{"compound": "cubic SrTiO3", "system": "+0.75% [110]/[001] shear strain", "method": "DFT (PBEsol)", "mean distance to the nearest neighbour [Å]": 2.108, "shortest distance from Sr to its first shell of neighbours [Å]": 2.748, "longest distance from Sr to its first shell of neighbours [Å]": 2.762}
{"compound": "Nb2CN", "space_group": "P4/nmm", "system": "-2.4% axial strain along [001] at fixed cross-section", "method": "DFT (r2SCAN)", "mean distance to the nearest neighbour [Å]": 2.168, "shortest distance from N to its first shell of neighbours [Å]": 2.197, "longest distance from N to its first shell of neighbours [Å]": 2.219}
{"compound": "B27 TiSi", "system": "+3% (100) biaxial strain, out-of-plane dimension fixed", "method": "DFT (PBEsol)", "mean distance to the nearest neighbour [Å]": 2.527, "shortest distance from Si to its first shell of neighbours [Å]": 2.448, "longest distance from Si to its first shell of neighbours [Å]": 2.773}
{"compound": "SiGe", "space_group": "Cm", "system": "on the lattice of SiSn", "method": "DFT (PBE)", "mean distance to the nearest neighbour [Å]": 2.588, "mean distance from the Ge site to its 4 nearest neighbours [Å]": 2.640}
{"compound": "Hf3SnO8", "space_group": "Amm2", "system": "+1.5% uniaxial strain along [001], other dimensions held", "method": "DFT (PBE)", "mean distance to the nearest neighbour [Å]": 2.046, "shortest distance from Sn to its first shell of neighbours [Å]": 2.046, "longest distance from Sn to its first shell of neighbours [Å]": 2.082}
{"compound": "Cd2VAsO7", "space_group": "C2/m", "system": "+5.4% [100]/[010] shear strain", "method": "DFT-LDA", "mean distance to the nearest neighbour [Å]": 1.780, "shortest distance from Cd to its first shell of neighbours [Å]": 2.160, "longest distance from Cd to its first shell of neighbours [Å]": 2.365}
{"compound": "TaTe2", "system": "2D form, lattice parameters set to PtTe2 values", "method": "DFT (PBEsol)", "mean distance to the nearest neighbour [Å]": 2.835, "height between the outermost atoms [Å]": 3.349, "mean distance from the Ta site to its 6 nearest neighbours [Å]": 2.835}
{"compound": "ReSTe", "system": "2D form", "method": "DFT (PBEsol)", "remark": "doubtful", "mean distance to the nearest neighbour [Å]": 2.493, "height between the outermost atoms [Å]": 3.546, "lattice constant a [Å]": 3.190, "mean distance from the Re site to its 3 nearest neighbours [Å]": 2.346}
{"compound": "Sr2HfTiO6", "space_group": "I4/m", "system": "+3% (001) biaxial strain, out-of-plane dimension fixed", "method": "DFT (PBEsol)", "mean distance to the nearest neighbour [Å]": 2.136, "shortest distance from O to its first shell of neighbours [Å]": 1.956, "longest distance from O to its first shell of neighbours [Å]": 2.099}
{"compound": "MnBr2", "system": "2D form", "method": "DFT (PBEsol)", "remark": "not the ground state", "mean distance to the nearest neighbour [Å]": 2.663, "height between the outermost atoms [Å]": 3.006, "lattice constant a [Å]": 3.808, "mean distance from the Mn site to its 6 nearest neighbours [Å]": 2.663}
{"compound": "HfSnSe4", "space_group": "I-4", "system": "lattice parameters set to HfSnS4 values", "method": "DFT (PBE)", "mean distance to the nearest neighbour [Å]": 2.536, "mean distance from the Se site to its 2 nearest neighbours [Å]": 2.549}
{"compound": "W2MoSi4Ge2", "space_group": "C2", "system": "-3.6% (001) biaxial strain, out-of-plane dimension fixed", "method": "DFT (PBE)", "mean distance to the nearest neighbour [Å]": 2.563, "shortest distance from W to its first shell of neighbours [Å]": 2.573, "longest distance from W to its first shell of neighbours [Å]": 2.639}
{"compound": "HfTiS2Se2", "system": "2D form, uniaxial Δa/a0 = +2.4% at fixed transverse dimensions, with a the shortest lattice vector", "method": "DFT (PBE)", "mean distance to the nearest neighbour [Å]": 2.517, "height between the outermost atoms [Å]": 2.988, "shortest distance from Se to its first shell of neighbours [Å]": 2.562, "longest distance from Se to its first shell of neighbours [Å]": 2.702}
{"compound": "MnP", "space_group": "Pnma", "system": "lattice parameters set to MnAs values", "method": "DFT (PBEsol)", "mean distance to the nearest neighbour [Å]": 2.305, "mean distance from the P site to its 8 nearest neighbours [Å]": 2.538}
{"compound": "Ti5Se4", "space_group": "I4/m", "system": "+1.5% (001) biaxial strain, out-of-plane dimension fixed", "method": "DFT (r2SCAN)", "mean distance to the nearest neighbour [Å]": 2.607, "shortest distance from Ti to its first shell of neighbours [Å]": 2.595, "longest distance from Ti to its first shell of neighbours [Å]": 2.870}
{"compound": "HfTa2Mo2C5", "space_group": "C2/m", "system": "+1.5% [100]/[010] shear strain", "method": "DFT (PBE)", "mean distance to the nearest neighbour [Å]": 2.176, "shortest distance from Mo to its first shell of neighbours [Å]": 2.152, "longest distance from Mo to its first shell of neighbours [Å]": 2.344}